Computed values

| crystal | system | theory | remark | result |
|---|---|---|---|---|
| amorphous SiO2 with 4.1 OH/nm² | full inhibitor layer of trichloro(propyl)silane (bound by Si(nPr)Cl3 + H* → SiC3H7Cl2* + HCl), in-plane cell area 1.45 nm², areal density of 2.8 molecules/nm² | r2SCAN+rVV10 | one patch of a glass that a learned potential made; the slab has a lower form; this layer may not form | largest pinhole diameter after desorption of the least strongly bound molecule 4.4 angstrom; projected vdW area of the molecules per unit surface area, overlaps counted once 0.90; diameter of the largest gap in the layer 2.2 angstrom; average elevation of the molecules' outermost atoms above the surface 4.1 angstrom |
| bare Ru(0001) slab | full inhibitor layer of pinacolborane (bound by HBpin → BC6H12O2* + ½ H2), in-plane cell area 1.57 nm², areal density of 2.5 molecules/nm² | r2SCAN+rVV10 | - | largest pinhole diameter after desorption of the least strongly bound molecule 5.3 angstrom; projected vdW area of the molecules per unit surface area, overlaps counted once 0.92; diameter of the largest gap in the layer 1.2 angstrom; average elevation of the molecules' outermost atoms above the surface 5.7 angstrom |
| bare Mo(110) slab | full inhibitor layer of benzotriazole (bound by benzotriazole → C6H5N3*), in-plane cell area 1.54 nm², areal density of 2.0 molecules/nm² | r2SCAN+rVV10 | sensitive to the site | largest pinhole diameter after desorption of the least strongly bound molecule 7.2 angstrom; projected vdW area of the molecules per unit surface area, overlaps counted once 0.85; diameter of the largest gap in the layer 1.9 angstrom; average elevation of the molecules' outermost atoms above the surface 2.8 angstrom |
| amorphous Al2O3 with 7.2 OH/nm² | full inhibitor layer of methanesulfonic acid (bound by MeSO3H + OH* → CH3SO3* + H2O), in-plane cell area 1.11 nm², areal density of 3.6 molecules/nm² | r2SCAN+rVV10 | one patch of a glass that a learned potential made; the slab has a lower form | largest pinhole diameter after desorption of the least strongly bound molecule 4.9 angstrom; projected vdW area of the molecules per unit surface area, overlaps counted once 0.78; diameter of the largest gap in the layer 1.8 angstrom; average elevation of the molecules' outermost atoms above the surface 2.6 angstrom |
| TiN(111) capped by 1 ML O in the next-layer N positions, with one in three O bearing H | full inhibitor layer of butylphosphonic acid (bound by BuPO3H2 → BuPO3H2*), in-plane cell area 1.62 nm², areal density of 4.9 molecules/nm² | r2SCAN+rVV10 | - | largest pinhole diameter after desorption of the least strongly bound molecule 1.3 angstrom |
| bare W(110) slab | full inhibitor layer of ethanol (bound by EtOH → C2H5O* + ½ H2), in-plane cell area 1.48 nm², areal density of 6.7 molecules/nm² | r2SCAN+rVV10 | - | largest pinhole diameter after desorption of the least strongly bound molecule 1.3 angstrom; projected vdW area of the molecules per unit surface area, overlaps counted once 0.98; diameter of the largest gap in the layer 0.6 angstrom; average elevation of the molecules' outermost atoms above the surface 4.8 angstrom |
| amorphous HfO2 with 6.7 OH per nm² | full inhibitor layer of chlorotrimethylsilane (bound by SiMe3Cl + H* → SiC3H9* + HCl), 1.19 nm² cell, 2.5 molecules per nm² | r2SCAN+rVV10 | one patch of a glass that a learned potential made | largest pinhole diameter after desorption of the least strongly bound molecule 5.1 angstrom; projected vdW area of the molecules per unit surface area, overlaps counted once 0.76; diameter of the largest gap in the layer 3.6 angstrom; average elevation of the molecules' outermost atoms above the surface 3.5 angstrom |
| a-Si3N4 with 4.3 NH2/nm² and 4.3 NH/nm² | full inhibitor layer of methanethiol (bound by MeSH + NH2* → CH3S* + NH3), in-plane cell area 1.16 nm², areal density of 3.4 molecules/nm² | r2SCAN+rVV10 | one patch of a glass that a learned potential made; the slab has a lower form; this layer may not form | largest pinhole diameter after desorption of the least strongly bound molecule 5.1 angstrom; projected vdW area of the molecules per unit surface area, overlaps counted once 0.61; diameter of the largest gap in the layer 3.7 angstrom; average elevation of the molecules' outermost atoms above the surface 2.1 angstrom |